First-principles data

At the rev-vdW-DF2 level, Ni/Si-terminated NiSi(111) with one Ni atom 0.5 Å below the surface replaced by Pt (axis convention b < a < c) shows a height h of Pt above the top atoms of the bare surface of -0.37 Å, a Pt displacement from the ideal lattice site of 0.17 Å, a closest platinum–silicon contact distance of 2.39 Å, a closest platinum–nickel contact distance of 2.68 Å, a Bader charge on Pt of -1.25 e and a maximum relaxation distance of any host atom of 0.20 Å.
At the rev-vdW-DF2 level, Pt substituting for one Si atom at a depth of 4.1 Å in Si-terminated NbSi₂(101̄2) shows a height h of Pt above the top atoms of the bare surface of -4.00 Å, a Pt displacement from the ideal lattice site of 0.13 Å, a closest platinum–silicon contact distance of 2.51 Å, a closest platinum–niobium contact distance of 2.70 Å, a Bader charge on Pt of -1.25 e and a maximum relaxation distance of any host atom of 0.24 Å.
At the rev-vdW-DF2 level, a single Pt-for-Ti substitution 4.5 Å deep in the Si-terminated C49-TiSi₂(021) slab (axes a < c < b, Pt relaxes off the site) (remark: the real surface would probably be partly covered by its own adatoms) shows a height h of Pt above the top atoms of the bare surface of -3.59 Å, a Pt displacement from the ideal lattice site of 0.90 Å, a closest platinum–silicon contact distance of 2.42 Å, a Bader charge on Pt of -1.38 e and a maximum relaxation distance of any host atom of 0.56 Å.
According to rev-vdW-DF2, Al/Ir-terminated IrAl(110) with one Al atom 2.2 Å below the surface replaced by Pt has a height h of Pt above the top atoms of the bare surface of -2.20 Å, a Pt displacement from the ideal lattice site of 0.04 Å, a closest platinum–iridium contact distance of 2.59 Å, a closest platinum–aluminum contact distance of 2.99 Å, a Bader charge on Pt of -0.34 e and a maximum relaxation distance of any host atom of 0.13 Å.
At the rev-vdW-DF2 level, Al/Co-terminated CoAl(110) with one Al atom 2.1 Å below the surface replaced by Pt shows a height h of Pt above the top atoms of the bare surface of -2.07 Å, a Pt displacement from the ideal lattice site of 0.05 Å, a closest platinum–cobalt contact distance of 2.46 Å, a closest platinum–aluminum contact distance of 2.83 Å, a Bader charge on Pt of -1.11 e and a maximum relaxation distance of any host atom of 0.13 Å.
According to rev-vdW-DF2, the Pt_Mo defect 0.7 Å below the Mo(111) surface has a height h of Pt above the top atoms of the bare surface of -0.90 Å, a Pt displacement from the ideal lattice site of 0.18 Å, a closest platinum–molybdenum contact distance of 2.59 Å, a Bader charge on Pt of -1.25 e and a maximum relaxation distance of any host atom of 0.15 Å.
At the rev-vdW-DF2 level, Al/Ni-terminated NiAl(110) with one Al atom 4.2 Å below the surface replaced by Pt shows a height h of Pt above the top atoms of the bare surface of -4.16 Å, a Pt displacement from the ideal lattice site of 0.01 Å, a closest platinum–nickel contact distance of 2.62 Å, a closest platinum–aluminum contact distance of 2.78 Å, a Bader charge on Pt of -1.32 e and a maximum relaxation distance of any host atom of 0.15 Å.
According to rev-vdW-DF2, the Pt_Rh defect 4.0 Å below the Rh(110) surface has a height h of Pt above the top atoms of the bare surface of -3.93 Å, a Pt displacement from the ideal lattice site of 0.02 Å, a closest platinum–rhodium contact distance of 2.68 Å, a Bader charge on Pt of -0.25 e and a maximum relaxation distance of any host atom of 0.04 Å.
At the rev-vdW-DF2 level, Pt substituting for one Ir atom in the first layer of the Ir(100) surface (remark: the real surface reconstructs, unlike this one) shows a height h of Pt above the top atoms of the bare surface of 0.09 Å, a Pt displacement from the ideal lattice site of 0.09 Å, a closest platinum–iridium contact distance of 2.73 Å, a Bader charge on Pt of -0.19 e and a maximum relaxation distance of any host atom of 0.03 Å.
According to rev-vdW-DF2, substitutional Pt at the Si site 2.1 Å below the Ru/Si-terminated CsCl-type RuSi(110) surface has a height h of Pt above the top atoms of the bare surface of -2.09 Å, a Pt displacement from the ideal lattice site of 0.01 Å, a closest platinum–ruthenium contact distance of 2.54 Å, a closest platinum–silicon contact distance of 2.92 Å, a Bader charge on Pt of -0.42 e and a maximum relaxation distance of any host atom of 0.13 Å.
At the rev-vdW-DF2 level, stepped Ru(101̄5) with one top-plane Ru atom replaced by Pt shows a height h of Pt above the top atoms of the bare surface of 0.11 Å, a Pt displacement from the ideal lattice site of 0.11 Å, a closest platinum–ruthenium contact distance of 2.62 Å, a Bader charge on Pt of -0.49 e and a maximum relaxation distance of any host atom of 0.06 Å.